Simulation summary

At the r2SCAN level, Ba4I5Cl3 (Pm) (remark: doubtful: the cell and its end members may not have kept one structure) shows an energy of mixing from BaCl2 and BaI2 in the Pnma structure of 3.759 meV/atom.